Simulation summary

HCHO* → HCO* + H* on Mo(110) precovered with 10.7 O/nm², periodic surface cell of 1.12 square nanometres by RPBE//rev-vdW-DF2 (remark: the layer rearranges into a lower form than its reference; the layer has a lower arrangement that the search missed) -> activation energy of the reverse reaction from the separately adsorbed products 0.98 eV
the reaction CH3CH2OH* → CH3CHOH* + H* on Ir(111) precovered with 7.8 Cl per nm², 1.03 nm² cell by rev-vdW-DF2 (remark: this method missed its lab check on clean surfaces' barriers; the search may have missed a lower arrangement of the layer; the barrier may be too low, as DFT didn't follow the whole path) -> activation energy of the reverse reaction from the separately adsorbed products 0.27 eV, TS energy vs. gas-phase reactant 0.33 eV
the reaction SiHCl3* → SiHCl2* + Cl* on Si-terminated PtSi(011) (axes b < a < c) precovered with 6.3 Cl per nm², 1.58 nm² cell by optB88-vdW//rev-vdW-DF2 (remark: the same calculation in rev-vdW-DF2 missed its lab check on clean surfaces' barriers; the layer rearranges into a higher form than its reference, and a lower one may exist; the barrier may be too high, as the path starts above the reactants' lowest state; the surface itself rearranges) -> activation energy of the reverse reaction from the separately adsorbed products 1.54 eV